[r2SCAN+rVV10] C26H26Cu2N8O8 in P-1: net magnetic moment of the monolayer = 2 μB per formula unit